DFT results

* Ge2Ga2O5 (P-3m1): rev-vdW-DF2 V/N 11.9 Å³ per atom